LaBi2Cu2O4Te2 [I4/mmm]
functional: r²SCAN+rVV10
interband ε2 (3 eV): 4.9
interband ε2 (5 eV): 8.0

RhIr2Pt [Pmm2]
functional: r²SCAN
interband ε2 (0.5 eV): 256
interband ε2 (0.75 eV): 150
interband ε2 (1 eV): 73
interband ε2 (1.25 eV): 54
interband ε2 (1.5 eV): 44
interband ε2 (2 eV): 30

MgSn2 [Fddd]
functional: r²SCAN
interband ε2 (3 eV): 9.5
interband ε2 (5 eV): 1.8

MgPt2Zn2Ga2 [R-3m]
functional: r²SCAN
interband ε2 (0.5 eV): 40
interband ε2 (0.75 eV): 55
interband ε2 (1 eV): 38
interband ε2 (1.25 eV): 26
interband ε2 (1.5 eV): 18
interband ε2 (2 eV): 7.8

Y3Rh2AuZn3 [P-62m]
functional: r²SCAN
interband ε2 (0.5 eV): 96
interband ε2 (0.75 eV): 60
interband ε2 (1 eV): 44
interband ε2 (1.25 eV): 39
interband ε2 (1.5 eV): 24
interband ε2 (2 eV): 16

Ba2Pd4Sn3Ge [P-4m2]
functional: r²SCAN
interband ε2 (3 eV): 5.4
interband ε2 (5 eV): 6.3

YAuAl3 [I4mm]
functional: r²SCAN
interband ε2 (3 eV): 18
interband ε2 (5 eV): 6.5

Ba2Ni2Ga [C2/c]
functional: r²SCAN
interband ε2 (0.5 eV): 72
interband ε2 (0.75 eV): 41
interband ε2 (1 eV): 23
interband ε2 (1.25 eV): 21
interband ε2 (1.5 eV): 20
interband ε2 (2 eV): 15

Ba2Ga3Al5 [P-4m2]
functional: r²SCAN
interband ε2 (0.5 eV): 29
interband ε2 (0.75 eV): 31
interband ε2 (1 eV): 24
interband ε2 (1.25 eV): 22
interband ε2 (1.5 eV): 23
interband ε2 (2 eV): 33

Ca2Ni3AlGe4 [P-4m2]
functional: r²SCAN
interband ε2 (0.5 eV): 71
interband ε2 (0.75 eV): 34
interband ε2 (1 eV): 30
interband ε2 (1.25 eV): 20
interband ε2 (1.5 eV): 13
interband ε2 (2 eV): 10

Rh2IrPt2 [Immm]
functional: r²SCAN
interband ε2 (3 eV): 13
interband ε2 (5 eV): 4.1

Sc4CuAuC2 [P-6m2]
functional: r²SCAN
interband ε2 (0.5 eV): 51
interband ε2 (0.75 eV): 28
interband ε2 (1 eV): 8.2
interband ε2 (1.25 eV): 8.4
interband ε2 (1.5 eV): 6.8
interband ε2 (2 eV): 20

Ba5SnI4 [I4/m]
functional: r²SCAN+rVV10
interband ε2 (3 eV): 3.1
interband ε2 (5 eV): 1.9

ZrNb2Al4 [I4/mmm]
functional: r²SCAN
interband ε2 (0.5 eV): 70
interband ε2 (0.75 eV): 60
interband ε2 (1 eV): 41
interband ε2 (1.25 eV): 33
interband ε2 (1.5 eV): 29
interband ε2 (2 eV): 18

Sr3Ag7In2 [R-3m]
functional: r²SCAN
interband ε2 (3 eV): 3.4
interband ε2 (5 eV): 4.2

Sr2RhGa7 [P-4m2]
functional: r²SCAN
interband ε2 (3 eV): 14
interband ε2 (5 eV): 7.7

Sc4IrAl12 [Im-3m]
functional: r²SCAN
interband ε2 (0.5 eV): 81
interband ε2 (0.75 eV): 49
interband ε2 (1 eV): 46
interband ε2 (1.25 eV): 37
interband ε2 (1.5 eV): 27
interband ε2 (2 eV): 27

HfZrTi [P-6m2]
functional: r²SCAN
interband ε2 (0.5 eV): 75
interband ε2 (0.75 eV): 59
interband ε2 (1 eV): 42
interband ε2 (1.25 eV): 34
interband ε2 (1.5 eV): 30
interband ε2 (2 eV): 27

Mg5Zn2In [I4/mcm]
functional: r²SCAN
interband ε2 (0.5 eV): 174
interband ε2 (0.75 eV): 104
interband ε2 (1 eV): 70
interband ε2 (1.25 eV): 43
interband ε2 (1.5 eV): 33
interband ε2 (2 eV): 17

Sr2Pd3Al4Si [P-4m2]
functional: r²SCAN
interband ε2 (3 eV): 6.0
interband ε2 (5 eV): 5.1

Y3Rh2Ge4 [C2/m]
functional: r²SCAN
interband ε2 (0.5 eV): 53
interband ε2 (0.75 eV): 38
interband ε2 (1 eV): 29
interband ε2 (1.25 eV): 23
interband ε2 (1.5 eV): 21
interband ε2 (2 eV): 18

V13Mo3 [Amm2]
functional: r²SCAN
interband ε2 (3 eV): 22
interband ε2 (5 eV): 11

Ba2Cu3Au [Fmmm]
functional: r²SCAN
interband ε2 (3 eV): 7.9
interband ε2 (5 eV): 3.2

CaNi4AsP2 [P4/mmm]
functional: r²SCAN
interband ε2 (0.5 eV): 41
interband ε2 (0.75 eV): 34
interband ε2 (1 eV): 24
interband ε2 (1.25 eV): 16
interband ε2 (1.5 eV): 13
interband ε2 (2 eV): 9.2

Zr6C2O3N [C2/m]
functional: r²SCAN
interband ε2 (0.5 eV): 53
interband ε2 (0.75 eV): 26
interband ε2 (1 eV): 11
interband ε2 (1.25 eV): 6.8
interband ε2 (1.5 eV): 7.6
interband ε2 (2 eV): 14

Y3Ir2Ge3 [Cmcm]
functional: r²SCAN
interband ε2 (0.5 eV): 39
interband ε2 (0.75 eV): 35
interband ε2 (1 eV): 21
interband ε2 (1.25 eV): 20
interband ε2 (1.5 eV): 18
interband ε2 (2 eV): 13

Hf2Zn2Ga [C2/m]
functional: r²SCAN
interband ε2 (3 eV): 12
interband ε2 (5 eV): 12

Li3Pt2Si [I41/amd]
functional: r²SCAN
interband ε2 (0.5 eV): 72
interband ε2 (0.75 eV): 53
interband ε2 (1 eV): 37
interband ε2 (1.25 eV): 30
interband ε2 (1.5 eV): 25
interband ε2 (2 eV): 15

Sr2AlGe [P21/m]
functional: r²SCAN
interband ε2 (3 eV): 11
interband ε2 (5 eV): 5.9

Mg2Ni3Ge [P63/mmc]
functional: r²SCAN
interband ε2 (0.5 eV): 123
interband ε2 (0.75 eV): 72
interband ε2 (1 eV): 50
interband ε2 (1.25 eV): 32
interband ε2 (1.5 eV): 21
interband ε2 (2 eV): 13

Sc2Ga3Al [P63/mmc]
functional: r²SCAN
interband ε2 (3 eV): 21
interband ε2 (5 eV): 10

YMgNiCu [F-43m]
functional: r²SCAN
interband ε2 (3 eV): 5.2
interband ε2 (5 eV): 7.8